Formula, Space group, System, Theory, Remark, Result
c-diindium trioxide, -, "titanium–oxygen complex (Ti_In–O_i), charge 0, spin 1/2, on the In site with 6 O at a mean 2.19 Å, about C1 symmetry, nucleus: O with 1 Ti at 1.95 Å, 1 O at 2.04 Å and 2 In at 2.12 to 2.23 Å, 2.04 Å from the atom with the most spin", PBEsol on HSE06 geometries, this charge is never the stable one, ¹⁷O isotropic hyperfine coupling constant -50.7 MHz; ¹⁷O dipolar hyperfine coupling T (A∥ = a_iso + 2T) -68.6 MHz; ¹⁷O quadrupole coupling constant -3.84 MHz; spin-up minus spin-down electron count in the atom's Voronoi cell 0.438 electrons
amorphous In-Ga oxide (In:Ga = 3:1), -, "O atom (bonded to 3 In and 1 Ga; 3.69 Å from the defect) at interstitial H (charge +1; as a hydroxyl; nearest metals Ga at 2.4 Å, In at 2.5 Å, Ga at 2.5 Å, In at 2.5 Å and In at 2.6 Å)", LAK on r2SCAN geometries, such values missed their lab check; a learned potential made the glass; the structure isn't a minimum in HSE06, ¹⁷O quadrupolar coupling constant C_Q 2.67 MHz
InGaZnO4 quenched into the amorphous state at 3 K ps⁻¹, -, "O atom (bonded to 3 In and 1 Zn; 2.98 Å from the defect) at an O vacancy holding one H (charge -1; as H on metal; the missing O was bonded to 3 In; nearest metals In at 1.9 Å, In at 1.9 Å, In at 2.0 Å, Zn at 2.9 Å and Ga at 3.5 Å)", HSE06 on r2SCAN geometries, "such values missed their lab check; a learned potential made the glass; metals trap two of the electrons, and in HSE06 such forms are almost never as stable as charge +1; includes a lasting rearrangement of the glass", ¹⁷O quadrupolar coupling constant C_Q -3.59 MHz
"EtSH adsorbed on hydroxylated monoclinic ZrO2(-111), with 4.5 bridging OH per nm²", -, "coverage 0.75 per nm², reacted: split into C2H5S (on Zr) and H (on O), 1 S-H bond opened", RPBE-D3//r2SCAN+rVV10, not checked against measurements; other products may be lower, reactive adsorption energy E_ads vs. gas-phase adsorbate (more negative = stronger binding) -1.23 eV
gaseous iodine pentafluoride (IF5), -, "I atom (bonded to 5 F), one molecule in free space", RPBE ΔSCF on r2SCAN+rVV10 geometries, -, "iodine 3d5/2 ionisation energy referred to the vacuum level and calibrated against one measured line 632.93 eV; EB(I 3d5/2) − EB(I 3d5/2, I bonded to H in HI gas) 5.37 eV"
h-boron nitride, "P63/mmc, no. 194", platinum interstitial (Pt_i), DD-RSH-CAM, "a lower state may be missing; spin-orbit coupling matters here, and is left out; less sure for a partly filled d or f shell; this method missed its lab check", charge-state transition level (+2/+1) referenced to the VBM 0.87 eV; charge-state transition level (+2/+1) under the CBM 5.86 eV; charge-state transition level (+1/0) referenced to the VBM 2.10 eV; charge-state transition level (+1/0) under the CBM 4.63 eV; charge-state transition level (0/−2) referenced to the VBM 5.36 eV; charge-state transition level (0/−2) under the CBM 1.37 eV
MoSi2, I4/mmm, "C11b structure, in compression along [100], other stresses relaxed", r2SCAN, past the first instability in r2SCAN, E_strain at 17% compressive strain 476.2 meV per atom; E_strain at 18% compressive strain 493.0 meV per atom
an isolated pair of neutral B and Ne atoms, -, "lowest electronic state found, relative to the separate atoms", scalar-relativistic r2SCAN, not checked against measurements, energy relative to the separated atoms at R = 0.25 Å 793.5 eV; energy relative to the separated atoms at R = 0.3 Å 556.1 eV; energy relative to the separated atoms at R = 0.35 Å 409.4 eV; energy relative to the separated atoms at R = 0.4 Å 300.8 eV; energy relative to the separated atoms at R = 0.45 Å 220.4 eV; energy relative to the separated atoms at R = 0.5 Å 161.5 eV
D023 zirconium trialuminide, "I4/mmm, no. 139", r2SCAN-relaxed structure, PBEsol, -, "specific Sharvin conductance, (001) plane 0.292 ×10¹⁵ S/m²; specific Sharvin conductance, (100) plane 0.436 ×10¹⁵ S/m²; specific Sharvin conductance, (110) plane 0.434 ×10¹⁵ S/m²; specific Sharvin conductance, (101) plane 0.433 ×10¹⁵ S/m²; specific Sharvin conductance, (111) plane 0.430 ×10¹⁵ S/m²"
gas-phase dissociative ionization e⁻ + TeCl(OEt) → Te(OEt) + Cl⁺ + 2 e⁻, -, -, r2SCAN-D4//ωB97X-D3(BJ), not checked against measurements, thermodynamic energy threshold E_thr at 0 K 15.80 eV
"dissociative electron ionisation of isolated C4H2 (products: CHCC, CH⁺, 2 e⁻)", -, parent molecule: butadiyne, ωB97M-V//ωB97X-D3(BJ), -, thermodynamic energy threshold E_thr at 0 K 19.34 eV
a-SiO2 with a surface OH coverage of 4.1 per nm², -, "reaction Mo(CO)6 → Mo(CO)5* + CO at a full inhibitor layer of HCOOH (bound by HCOOH + OH* → CHO2* + H2O; 4.1 per nm²), slab cell with a surface area of 1.45 nm²", r2SCAN+rVV10, an unconfirmed saddle; one patch of a glass that a learned potential made; the slab has a lower form, interatomic distance between the reacting molybdenum and oxygen atoms at the transition state 2.98 Å; interatomic distance between the reacting molybdenum and carbon atoms at the transition state 3.17 Å
bond scission of adsorbed NHN that gives N2* and H* on rhodium (111), -, -, rev-vdW-DF2, this method missed its lab check; the saddle is mainly another motion than the bond's breaking, forward activation barrier from the adsorbed reactant 0.67 eV
hawleyite (cadmium monosulfide), -, substitutional chromium impurity at the cadmium site (CrCd), HSE06, this method missed its lab check, lowest thermodynamically stable charge state 0.00 e
Ga-Zn-O in the amorphous phase (Ga:Zn at. ratio 1:1), -, "Ga atom (neighbours O at 1.81, 1.85, 1.93 and 1.97 Å; nearest metal Ga at 3.07 Å; 2.13 Å from the defect) at an O vacancy (charge +1; the missing O was bonded to 1 Ga and 3 Zn; nearest metals Zn at 1.9 Å, Zn at 2.0 Å, Zn at 2.1 Å, Ga at 2.1 Å and Ga at 3.2 Å)", HSE06 on r2SCAN geometries, a learned potential made the glass; this form is never the stable one in HSE06, l = 0 component of the spin population in the atom's PAW augmentation sphere 0.003 electrons; p component of the local spin magnetization in the PAW sphere 0.003 electrons; d spin density integrated over the atom's PAW sphere 0.003 electrons
corundum (aluminum(III) oxide), -, "magnesium–hydrogen complex (Mg_Al–H_i), charge +2, spin 1, about C1 symmetry, nucleus: O with 3 Al at 1.90 to 1.99 Å, with the most spin", r2SCAN on HSE06 geometries, in a test radical the isotropic part was over 25% off the all-electron value, ¹⁷O isotropic hyperfine coupling constant -47.2 MHz; ¹⁷O dipolar hyperfine coupling T (A∥ = a_iso + 2T) -54.4 MHz
clean (100)-oriented TiN surface, -, "inhibitor layer of ethanol (bound by EtOH → C2H5O* + ½ H2), slab cell with a surface area of 1.78 nm²", r2SCAN+rVV10, this method missed its lab check on layers' densities and losses, "saturated surface coverage, with filling stopped when sites run out or the energy gain per further molecule is more than 0.9 eV below that of the first 6.7 molecules per nm²"
Si(100)-(2×1):H with one H on each dimer atom, -, "etch step (*Si)SiCl3 → *SiCl + SiCl2(g) (SiCl2 leaving; once the site has reacted with 2 HCl), A = 1.18 nm² per surface cell", transition-state theory on ωB97M-V//r2SCAN+rVV10, r2SCAN+rVV10 missed its lab check on barriers; the products lie above the transition state, log10(k/s⁻¹) for barrier crossing at 25 °C -13.5; log10(k/s⁻¹) for barrier crossing at 250 °C -1.9; log10(k/s⁻¹) for barrier crossing at 600 °C 4.3
diamond-cubic Ge, Fd-3m, interstitial K, HSE06, a lower state may be missing; this method missed its lab check, "maximum stable charge state, q_max 1 e; lowest thermodynamically stable charge state 0.00 e"
lone ruthenium atom on copper (100) carrying 25% of a monolayer of nitrogen, -, -, PBEsol, the same calculation in r2SCAN+rVV10 missed its lab check on metal adatoms; the added element's arrangement is assumed, Eb of the adatom relative to the free atom (negative = bound) -5.580 eV
P substituting for Al at the Σ5 (210)[001] symmetric tilt grain boundary in L12 Al3Sc, -, "most stable site, one solute atom per 1.12 nm²", r2SCAN, -, shortest P-Al distance from the solute 2.51 Å; shortest P-Sc distance from the solute 2.77 Å; Voronoi cell volume of the P solute 16.1 Å^3
amorphous Si3N4 with 4.3 NH2 and 4.3 NH per nm², -, "reaction RuCpEt(CO)2 → Ru(C5H5)Et(CO)* + CO (RuCpEt(CO)2 = dicarbonyl(cyclopentadienyl)(ethyl)ruthenium) at a full inhibitor layer of acetic acid (bound by AcOH + NH2* → C2H3O2* + NH3; 4.3 per nm²), less one molecule per cell,, 1.16 nm² cell, gas at 10 Pa", transition-state theory on optB88-vdW//r2SCAN+rVV10, not checked against measurements; an unconfirmed saddle; its edge-sharing tetrahedra may be unusually reactive; one patch of a glass that a learned potential made; the slab has a lower form; with estimated vibrations, decadic logarithm of the rate coefficient in s⁻¹ for reaction out of the adsorbed state at 250 °C -8.3
"amorphous mixed oxide of indium, gallium and zinc in the atomic proportions 10:1:1", -, "O atom (neighbours Ga at 1.85 Å (which has 4 O), In at 2.09 Å (4 O), In at 2.11 Å (3 O); 3.23 Å from the defect) at an O vacancy holding one H (charge -1; as H on metal; the missing O was bonded to 3 In; nearest metals In at 2.1 Å, In at 2.1 Å, In at 3.1 Å, In at 3.6 Å and Ga at 3.7 Å)", LAK ΔSCF on r2SCAN geometries, "not checked against measurements; a learned potential made the glass; it may ionize in a larger cell; metals trap two of the electrons, and in HSE06 such forms are almost never as stable as charge +1; includes a lasting rearrangement of the glass; without the cell's charged background, about 0.2 eV higher per unit of positive charge", O 1s core-level shift (CLS) from the mean O binding energy in the pristine film 0.18 eV
bulk MnCl2, R-3m, etch reaction MnCl2(s) + 2 Hacac(g) → Mn(acac)2(g) + 2 HCl(g), r2SCAN+rVV10, -, overall ΔE per removed atom 2.14 eV